[DD-PBE0 on HSE06 geometries] hexagonal BN, vacancy-carbon pair (V_B–C_N), at the measured lattice, charge -1, spin 1/2, about C1 symmetry, nucleus: B with 3 N at 1.46 to 1.59 Å, 3.06 Å from the atom with the most spin (remark: a lower, rearranged state exists): isotropic ¹¹B hyperfine coupling a = -1.51 MHz, axial ¹¹B hyperfine coupling b (A∥ = a + 2b) = -0.85 MHz, quadrupole coupling eQVzz/h of ¹¹B = 3.23 MHz, net spin on the atom (in its Voronoi cell) = 0.018 electrons